compound & symmetry & system & functional & calculated minimum direct band gap [eV] \\
\hline
Al$_7$P$_3$Sb$_4$ & R3m & using the Ga$_7$P$_3$Sb$_4$ cell parameters & PW91 & 0.372 \\
cubic calcium zirconium oxide & Pm$\bar{3}$m & - & GW (G0W0@PBE) & 5.146 \\